r2SCAN predicts that Pt3InGa2 (P21/m) has an electronic density of states at the Fermi level N(E<sub>F</sub>) of 0.24 per eV per atom.